| compound | system | theory | remark | ε_∞ perpendicular to c | ε_∞ parallel to c |
|---|---|---|---|---|---|
| wurtzite GaN alloyed with Mg and Sn at 4.17% and 4.17% of the cation sites, respectively | stress-free, one quasi-random Ga44Mg2Sn2N48 cell | r2SCAN meta-GGA | the same calculation in r2SCAN+rVV10 missed its lab check | 5.44 | 5.60 |
| wurtzite AlN alloyed with Zn and Hf at 16.7% and 16.7% of the cation sites, respectively | (0001) film at -3% biaxial strain, one quasi-random Al32Zn8Hf8N48 cell | DFT (PBEsol) | the same calculation in r2SCAN+rVV10 missed its lab check | 5.56 | 5.84 |
| wurtzite-type AlN with iron substituted on 4.17% of the cation sites | stress-free, one quasi-random Al46Fe2N48 cell | r²SCAN+rVV10 | this method missed its lab check | 4.38 | 4.59 |
| wurtzite-type AlN with scandium substituted on 33.3% of the cation sites | stress-free, one quasi-random Al32Sc16N48 cell | DFT (PBEsol) | the same calculation in r2SCAN+rVV10 missed its lab check | 5.40 | 5.72 |
| wurtzite AlN with Be on 8.33% of the cation sites and Si on 8.33% of the cation sites | stress-free, one quasi-random Al40Be4Si4N48 cell | r2SCAN meta-GGA | the same calculation in r2SCAN+rVV10 missed its lab check | 4.22 | 4.43 |
| wurtzite-type GaN with lutetium substituted on 8.33% of the cation sites | (0001) film at +3% biaxial strain, one quasi-random Ga44Lu4N48 cell | r²SCAN+rVV10 | this method missed its lab check | 5.78 | 5.76 |
| wurtzite-type AlN with scandium substituted on 8.33% of the cation sites | (0001) film at -2% biaxial strain, one quasi-random Al44Sc4N48 cell | r²SCAN+rVV10 | this method missed its lab check | 4.36 | 4.59 |
| wurtzite-type Al₀.₈₃Sc₀.₁₇N with lutetium substituted on 4.17% of the cation sites | stress-free, one quasi-random Al38Sc8Lu2N48 cell | HSE06 hybrid DFT | the same calculation in r2SCAN+rVV10 missed its lab check | 4.54 | 4.71 |
| wurtzite AlN alloyed with Zn and Ge at 12.5% and 12.5% of the cation sites, respectively | stress-free, one quasi-random Al36Zn6Ge6N48 cell | DFT-LDA | the same calculation in r2SCAN+rVV10 missed its lab check | 4.86 | 5.11 |
| wurtzite AlN with Zn on 8.33% of the cation sites and Si on 8.33% of the cation sites | stress-free, one quasi-random Al40Zn4Si4N48 cell | DFT-LDA | the same calculation in r2SCAN+rVV10 missed its lab check | 4.60 | 4.85 |
| wurtzite AlN alloyed with Zn and Zr at 16.7% and 16.7% of the cation sites, respectively | (0001) film at +1% biaxial strain, one quasi-random Al32Zn8Zr8N48 cell | DFT-LDA | the same calculation in r2SCAN+rVV10 missed its lab check | 5.69 | 5.92 |
| lanthanum-doped wurtzite Zn₀.₆₇Mg₀.₃₃O (12.5% of the cation sites) with 6.25% compensating cation vacancies | stress-free, one quasi-random Zn23Mg16La6O48 cell | r²SCAN+rVV10 | this method missed its lab check | 3.72 | 3.74 |
| hafnium-doped wurtzite Al₀.₆₇Sc₀.₃₃N (12.5% of the cation sites) with 4.17% compensating cation vacancies | stress-free, one quasi-random Al24Sc16Hf6N48 cell | r2SCAN meta-GGA | the same calculation in r2SCAN+rVV10 missed its lab check | 5.33 | 5.70 |
| wurtzite Al₀.₆₇Sc₀.₃₃N with 6.25% Mg on the cation sublattice compensated by V_N on 2.08% of N sites | stress-free, one quasi-random Al29Sc16Mg3N47 cell | DFT-LDA | the same calculation in r2SCAN+rVV10 missed its lab check | 5.49 | 5.87 |
| wurtzite AlN alloyed with Mg and Zr at 16.7% and 16.7% of the cation sites, respectively | (0001) film at +2% biaxial strain, one quasi-random Al32Mg8Zr8N48 cell | DFT (PBEsol) | the same calculation in r2SCAN+rVV10 missed its lab check | 5.43 | 5.75 |
| wurtzite-type AlN with gadolinium substituted on 33.3% of the cation sites | (0001) film at -1% biaxial strain, one quasi-random Al32Gd16N48 cell | r²SCAN+rVV10 | this method missed its lab check | 5.44 | 5.48 |
| wurtzite AlN with Ca on 18.8% of the cation sites and compensating vacancies on 6.25% of the N sites | stress-free, one quasi-random Al39Ca9N45 cell | r2SCAN meta-GGA | the same calculation in r2SCAN+rVV10 missed its lab check | 4.69 | 4.88 |
| wurtzite ZnO with Cd on 25% of the cation sites | (0001) film at +1% biaxial strain, one quasi-random Zn36Cd12O48 cell | DFT-LDA | the same calculation in r2SCAN+rVV10 missed its lab check; the gap is narrow, which makes responses unsure | 6.47 | 6.18 |
| wurtzite GaN with Sc on 4.17% of the cation sites | stress-free, one quasi-random Ga46Sc2N48 cell | HSE06 hybrid DFT | the same calculation in r2SCAN+rVV10 missed its lab check | 5.13 | 5.26 |
| wurtzite-type AlN with lutetium substituted on 25% of the cation sites | stress-free, one quasi-random Al36Lu12N48 cell | DFT (PBEsol) | the same calculation in r2SCAN+rVV10 missed its lab check | 5.27 | 5.48 |
| hafnium-doped wurtzite Zn₀.₆₇Mg₀.₃₃O (4.17% of the cation sites) with 4.17% compensating cation vacancies | stress-free, one quasi-random Zn28Mg16Hf2O48 cell | r²SCAN+rVV10 | this method missed its lab check | 3.58 | 3.68 |
| wurtzite ZnO with La on 4.17% of the cation sites and compensating vacancies on 2.08% of the cation sites | stress-free, one quasi-random Zn45La2O48 cell | DFT-LDA | the same calculation in r2SCAN+rVV10 missed its lab check | 4.84 | 4.94 |
| wurtzite AlN with Be on 16.7% of the cation sites and Zr on 16.7% of the cation sites | stress-free, one quasi-random Al32Be8Zr8N48 cell | DFT (PBEsol) | the same calculation in r2SCAN+rVV10 missed its lab check | 5.54 | 5.79 |
| wurtzite GaN with Sc on 8.33% of the cation sites | (0001) film at +3% biaxial strain, one quasi-random Ga44Sc4N48 cell | DFT-LDA | the same calculation in r2SCAN+rVV10 missed its lab check | 6.05 | 6.07 |